DFT results

HSE06 ΔSCF on r2SCAN+rVV10 geometries gives a surface Al atom (bonded to 5 O, and to O of the adsorbate; 1.9 Å below the adsorbate-free surface's top heavy atom) beside intact adsorbed tBuOH on amorphous Al2O3 bearing 7.2 OH groups per square nanometer (adsorption density 0.90 nm⁻²) (remark: one small patch, and a learned potential made the glass; the surface is metastable, as it has a lower form; its calibration, in a metal, may not carry over) an Al 2p3/2 core-level binding energy (CLBE, from the surface's pre-adsorption vacuum level, aligned to one measured peak) of 79.96 eV.